{"compound": "Sc2SbSe", "space_group": "P4/mmm, tetragonal", "system": "keeping the In2SbSe lattice", "method": "LDA", "mean density of states in a window of roughly ±0.2 eV centred on E_F [states/eV per atom]": 0.578, "avg. Fermi velocity v_F [10⁵ m/s]": 4.507}